Simulation summary

* Ba3Ti3O8 (C2/m), -2% uniaxial strain along [100]: GGA-PBE distance from O to its farthest first-shell neighbor 2.044 angstrom, mean ε_trans 0.443 %
* PbSrHfSnO₆ (Pmmm): GGA-PBE distance from O to its farthest first-shell neighbor 2.078 angstrom
* SiGe₃O₈ (Immm), +3% biaxial strain in the (001) plane: GGA-PBEsol distance from O to its farthest first-shell neighbor 1.932 angstrom, εzz (z normal to the (001) plane) -0.870 %
* Sn₂PO₄Cl (Ama2), +1.6% biaxial strain in the (001) plane: GGA-PBEsol distance from O to its farthest first-shell neighbor 1.570 angstrom, εzz (z normal to the (001) plane) -0.910 %
* layered Li₂MnO₃ (C2/m), +0.75% uniaxial strain along [100]: GGA-PBEsol (remark: not the ground state) distance from O to its farthest first-shell neighbor 2.159 angstrom, mean ε_trans -0.141 %
* La₂TaSbO₈ (Cm), +2% biaxial strain in the (010) plane: GGA-PBEsol distance from O to its farthest first-shell neighbor 2.114 angstrom, εzz (z normal to the (010) plane) -0.969 %
* AlGa₃O₆ (aluminum gallium oxide) (Cm), -0.75% biaxial strain in the (001) plane: GGA-PBEsol distance from O to its farthest first-shell neighbor 2.057 angstrom, εzz (z normal to the (001) plane) 0.485 %
* Mg₂Zn₅O₇ (magnesium zinc oxide) (Cm), -1.2% biaxial strain in the (001) plane: GGA-PBEsol distance from O to its farthest first-shell neighbor 1.978 angstrom, εzz (z normal to the (001) plane) 1.137 %
* MgZn₃O₄ (magnesium zinc oxide) (Cm), -4.5% biaxial strain in the (100) plane: GGA-PBE distance from O to its farthest first-shell neighbor 1.981 angstrom, εzz (z normal to the (100) plane) 3.980 %
* Fe₂GaO₄ (iron gallium oxide) (Imma), +1.2% biaxial strain in the (001) plane: GGA-PBE distance from O to its farthest first-shell neighbor 2.087 angstrom, εzz (z normal to the (001) plane) -1.403 %
* ScTaO₄ (scandium tantalum oxide) (Pnc2), -0.8% uniaxial strain along [001]: GGA-PBEsol distance from O to its farthest first-shell neighbor 2.142 angstrom, mean ε_trans 0.234 %
* W₃MoO₁₂ (tungsten molybdenum oxide) (Pmm2), +1.5% uniaxial strain along [010]: GGA-PBEsol distance from O to its farthest first-shell neighbor 1.901 angstrom, mean ε_trans -0.548 %
* NaH4N3C3O4 (P-1): PBE+D3(BJ) distance from O to its farthest first-shell neighbor 1.259 angstrom
* SiO2 (C2), -2% biaxial strain in the (001) plane: GGA-PBE distance from O to its farthest first-shell neighbor 1.647 angstrom, εzz (z normal to the (001) plane) 1.509 %
* WO₃ (tungsten oxide) (Pbca), +1% uniaxial strain along [001]: GGA-PBE distance from O to its farthest first-shell neighbor 1.947 angstrom
* InGaAl₂O₆ (indium gallium aluminum oxide) (Cm), +3% biaxial strain in the (010) plane: GGA-PBEsol distance from O to its farthest first-shell neighbor 2.222 angstrom, εzz (z normal to the (010) plane) -1.569 %
* Li4ZrS3O (Cmc21), -1.6% uniaxial strain along [100]: GGA-PBE distance from O to its farthest first-shell neighbor 2.111 angstrom, mean ε_trans 0.413 %
* monoclinic InGaO₃, +1.6% biaxial strain in the (001) plane: GGA-PBEsol distance from O to its farthest first-shell neighbor 1.888 angstrom, εzz (z normal to the (001) plane) -1.065 %
* HfTiO₂S₂ (Cmmm), at 16 GPa: GGA-PBEsol distance from O to its farthest first-shell neighbor 2.044 angstrom, volumetric strain -8.457 %
* GeSiO₄ (P2₁/c), +0.5% uniaxial strain along [100]: GGA-PBE distance from O to its farthest first-shell neighbor 1.916 angstrom, mean ε_trans -0.127 %
* Y₂TaNbO₈ (yttrium tantalum niobium oxide) (C222), at 3 GPa: GGA-PBE distance from O to its farthest first-shell neighbor 2.149 angstrom, volumetric strain -1.856 %
* MgZnO₂ (magnesium zinc oxide) (Pmmn), +1.2% uniaxial strain along [001]: r²SCAN distance from O to its farthest first-shell neighbor 2.162 angstrom, mean ε_trans -0.303 %
* GeSi₂O₆ (C222), +1% uniaxial strain along [010]: GGA-PBE distance from O to its farthest first-shell neighbor 1.760 angstrom, mean ε_trans -0.325 %
* SrSnO₃ (strontium tin oxide) (Imma), +1.6% uniaxial strain along [100]: GGA-PBE distance from O to its farthest first-shell neighbor 2.100 angstrom, mean ε_trans -0.351 %
* monoclinic CsHSO₄, -1.5% biaxial strain in the (100) plane: GGA-PBE distance from O to its farthest first-shell neighbor 1.547 angstrom, εzz (z normal to the (100) plane) 1.510 %
* Al₂TaNbO₈ (aluminum tantalum niobium oxide) (Cm), +1.2% biaxial strain in the (010) plane: GGA-PBE distance from O to its farthest first-shell neighbor 2.226 angstrom, εzz (z normal to the (010) plane) -0.779 %
* Sr2RuSnO6 (C2/m), +2% biaxial strain in the (100) plane: GGA-PBE distance from O to its farthest first-shell neighbor 2.136 angstrom, εzz (z normal to the (100) plane) -1.387 %
* SnSiO4 (Cmmm): GGA-PBE distance from O to its farthest first-shell neighbor 2.297 angstrom
* BaPbSn₂O₆ (barium lead tin oxide) (Amm2), +1% biaxial strain in the (001) plane: GGA-PBEsol distance from O to its farthest first-shell neighbor 2.083 angstrom, εzz (z normal to the (001) plane) -0.669 %
* InScAl₂O₆ (indium scandium aluminum oxide) (P2₁/c), +1% biaxial strain in the (001) plane: GGA-PBE distance from O to its farthest first-shell neighbor 1.855 angstrom, εzz (z normal to the (001) plane) -0.535 %
* VO₂(B) (C2/m), -1% uniaxial strain along [100]: GGA-PBEsol distance from O to its farthest first-shell neighbor 2.253 angstrom, mean ε_trans 0.285 %
* Li2MnNbO4 (Imma): GGA-PBE distance from O to its farthest first-shell neighbor 2.270 angstrom